Simulation summary

| compound | symmetry | functional | remark | alloy formation enthalpy from the Cmmm parent compounds ScW5 and YW5 [meV per atom] |
|---|---|---|---|---|
| monoclinic W10ScY | C2/m, #12 | WC | doubtful: it includes the strain energy of another functional's geometry | 3.966 |